Simulation summary

crystal, symmetry, case, theory, remark, result
FeRh2Al, P4/mmm, spins parallel, GAM, -, volume 14 Å³ per atom
trigonal GeSeTe, P3m1, -, optB88-vdW, without LO-TO splitting, top optical phonon 163 cm⁻¹